Computed values

According to DFT-LDA, hexagonal TaHfN₂ (P6̄m2, hexagonal) has a formation energy of -1.82 eV per atom.
According to DFT (PBE), tetragonal InCu₂Co (P4/mmm, tetragonal) has a formation energy of 0.11 eV per atom.
At the DFT (PBE) level, cubic PbCdPt (P4̄3m, cubic) shows a formation energy of -0.20 eV per atom.
At the PET-OMAD-S (machine-learned potential) level, tetragonal HgLi₂I₄ (P4̄2m, tetragonal) shows a formation energy of -0.95 eV per atom.
According to DFT-LDA, rhombohedral Al₂Ga₃P₅ (R3m, rhombohedral) has a formation energy of -0.51 eV per atom.
At the WC level, ZrNbN2 (P3m1) (remark: doubtful: it includes the strain energy of another functional's geometry) shows a formation energy of -1.57 eV per atom.
At the SevenNet-0 (machine-learned potential) level, tetragonal ZrHfO₄ (I4₁/amd, tetragonal) shows a formation energy of -3.41 eV per atom.
At the DFT (PBE) level, orthorhombic Pb₂ZrBaS₇ (Imma, orthorhombic) (remark: doubtful: it includes the strain energy of another functional's geometry) shows a formation energy of -0.73 eV per atom.
At the DFT (PBEsol) level, SnSi2O6 (C222) shows a formation energy of -2.31 eV per atom.
At the DFT-LDA level, hexagonal WC (P6̄m2, hexagonal) shows a formation energy of -0.25 eV per atom. In the lab, WC (P-6m2) shows a formation enthalpy of -40.54 kJ/mol (298 K).
At the DFT-LDA level, MgPb2TeO6 (Fm-3m) (remark: doubtful: it includes the strain energy of another functional's geometry) shows a formation energy of -1.76 eV per atom.
At the SevenNet-l3i5 (machine-learned potential) level, rhombohedral CdCoSi₂As₂ (R3m, rhombohedral) shows a formation energy of -0.08 eV per atom.
At the DFT-LDA level, hexagonal MoVN₂ (P6̄m2, hexagonal) (remark: doubtful: it includes the strain energy of another functional's geometry) shows a formation energy of -1.04 eV per atom.
At the SevenNet-0 (machine-learned potential) level, Ba2AgInO4 (P4/mmm) shows a formation energy of -1.86 eV per atom.
At the DFT (PBE) level, a 2D slab of SnGeIn₄Te₈ shows a formation energy of -0.23 eV per atom.
According to DFT-LDA, rhombohedral Cd₅S₄Te (R3̄m, rhombohedral) has a formation energy of -0.51 eV per atom.